Calculated properties

PBEsol on r2SCAN geometries gives Co interstitial in a-SiOCN with 11% H (q = 0, average of the lowest-energy sites of the cells) (remark: not checked against measurements; the glass is a bond-switching model; this method may prefer other sites) a solution energy (against bulk Co) of 2.21 eV and a solution energy (against a free Co atom) of -3.61 eV.
r2SCAN+rVV10//rev-vdW-DF2 gives solid Al(PEt3)Cl3 (molecular crystal, space group P21/c, Z = 4 in the primitive cell, hypothetical structure based on the Ga analogue) (remark: the same calculation in rev-vdW-DF2 missed its lab check on differences between like compounds) a static sublimation energy (no vibrations) of 112.5 kJ/mol and a sublimation enthalpy at 298 K (estimated as the static energy minus 2RT) of 107.6 kJ/mol.
transition-state theory on ωB97M-V//r2SCAN+rVV10 predicts that the reaction O-H* + HfCp(NMe2)3 → O-Hf(C5H5)(NMe2)2* + HNMe2 (HfCp(NMe2)3 = (cyclopentadienyl)tris(dimethylamido)hafnium) at a full inhibitor layer of 1,2,4-triazole (bound by triazole + OH* → C2H2N3* + H2O; 3.4 per nm²) on amorphous SiO2 with 4.1 OH per nm² (1.45 nm² cell, gas at 10 Pa) (remark: not checked against measurements; a spectator ligand has slipped on or left its metal; from a constrained structure, not a true saddle; one patch of a glass that a learned potential made; the slab has a lower form; with estimated vibrations) has a log10 of the net rate per site in s⁻¹, ignoring competing reactions (150 °C) of -15.7, a log10 of the net rate per site in s⁻¹, ignoring competing reactions (250 °C) of -13.6 and a log10 of the net rate per site in s⁻¹, ignoring competing reactions (350 °C) of -12.2.
ωB97X-D3(BJ) predicts that gaseous NiCl(NH2)⁻ (doublet, anion of: amidochloronickel) has a Hirshfeld charge on the Ni atom of -0.13 e, a Hirshfeld charge on the Cl atom of -0.48 e, a Hirshfeld charge on the amido ligand of -0.38 e, a Hirshfeld spin population on the Ni atom of 0.91, a Hirshfeld spin population on the Cl atom of 0.03 and a Hirshfeld spin population on the amido ligand of 0.06.
r²SCAN gives 3C-SiC (space group F-43m) with 0.926% of the C atoms replaced by P (4.5×10²⁰ cm⁻³) (neutral dopants arranged periodically, fixed undoped r2SCAN cell, without spin-orbit interaction) (remark: not checked against measurements) a dopant scattering potential for electrons (rms matrix element times cell volume, between states 1.44 Å⁻¹ apart and 0.00 eV from the band edge) of 69 eV Å³.
r2SCAN+rVV10 gives the etch reaction FeCl2(s) + 2 Hacac(g) → Fe(acac)2(g) + 2 HCl(g) of bulk FeCl2 in C2/m an overall reaction energy per atom removed of 1.57 eV.
transition-state theory on ωB97M-V//r2SCAN+rVV10 gives the reaction O-H* + Hf(MeCp)2Me(OMe) → O-Hf(MeCp)2Me* + MeOH (Hf(MeCp)2Me(OMe) = methoxo(methyl)bis(methylcyclopentadienyl)hafnium) on β-Si3N4(0001) with 6.0 OH and 6.0 NH per nm² (1.50 nm² cell, gas at 10 Pa) (remark: r2SCAN+rVV10 missed its lab check on sticking probabilities; the slab has a lower form) a log10 of the net rate per site in s⁻¹, ignoring competing reactions (150 °C) of -0.8, a log10 of the net rate per site in s⁻¹, ignoring competing reactions (250 °C) of -1.6, a log10 of the net rate per site in s⁻¹, ignoring competing reactions (350 °C) of -2.1 and a log10 of the net rate per site in s⁻¹, ignoring competing reactions (450 °C) of -2.5.
GGA-PBEsol gives monoclinic IrTe$_2$ in C2/m (r2SCAN-optimized geometry with lattice parameters b < c < a) a product ρλ of resistivity and mean free path (constant mean free path, from the conductivity's mean over directions) of 55.5 ×10⁻¹⁶ Ω m².